Computed values

SrCa5O6 in C2/m, (10-1) surface, ending in SrCa5O6 over SrCa5O6, from the bulk band edges / r²SCAN / valence band maximum below the vacuum level 4.26 eV
tetragonal In2Se5 in #87, (100) surface plane, outermost layer 2 Se, subsurface In2Se, from the bulk band edges / HSE / conduction band minimum below the vacuum level 4.60 eV
monoclinic diarsenic trioxide (As2O3) in #14 / r²SCAN+rVV10 / exfoliation energy per unit area 18.9 meV Å⁻² / E_exf per atom 45 meV atom⁻¹ / monolayer E_vac − E_VBM 6.32 eV / electron affinity EEA of the free-standing monolayer 1.57 eV
tetragonal Ca2GeSiN4 in #82, aluminum at the silicon position (Al_Si), in equilibrium with the host's decomposition products / r²SCAN with HSE06 band edges / defect formation energy with EF halfway between the VBM and CBM 0.47 eV
orthorhombic AlPtY in #62, (100) surface plane, outermost layer Y, subsurface Al / r²SCAN / change in distance of the outermost Y atoms from the slab midplane on relaxation -0.21 Å
hexagonal PtLi2 in #191, (11-20) surface plane, outermost layer PtLi2, subsurface PtLi2 / r²SCAN / electron work function 3.46 eV
cubic AlZrAu2 in #225, (111) surface plane, outermost layer a half layer of Al, subsurface Au / r²SCAN / surface energy γ 1.30 J m-2
orthorhombic iodine oxide trifluoride (IOF3) in #19, (001) surface plane, outermost layer F, subsurface F and I / r²SCAN+rVV10 / change in distance of the outermost F atoms from the slab midplane on relaxation 0.01 Å
tetragonal Sn2TlBr5 in #140, (001) surface plane, outermost layer a half layer of Sn2Br, subsurface 2 Br, from the bulk band edges / HSE / valence band maximum below the vacuum level 6.12 eV
cubic ordered Mg0.75Cd0.25Te in #215, aluminum at the magnesium position (Al_Mg) / DD-RSH-CAM / (+/-) level relative to the valence band maximum 2.99 eV / (+/-) level's depth below the conduction band minimum 0.35 eV
triclinic Ni2P2Se3S3 in #1 / HSE / calculated energy band gap of an isolated layer 2.79 eV
orthorhombic GaAg2SbTe4 in #42, (112) surface plane, outermost layer 2 Te, subsurface GaTe and, on the other side, outermost layer Te, subsurface Sb / r²SCAN+rVV10 / mean surface excess energy per unit area 0.38 J m-2 / mean tensile surface stress averaged over in-plane directions 0.4 N/m